First-principles data

## monoclinic HfO2 (#14), C–N defect pair (C_{O}–N_{O})
HSE06 results
remark: the host may rearrange around C_O–N_O(+5); the host may rearrange around C_O(+6); C_O(+6) may not be converged; a level of C_O–N_O may be missing
pair binding energy (positive = bound) for C_{O} (q = +6) + N_{O} (q = -1) -> (C_{O}-N_{O}) (q = +5): 3.21 eV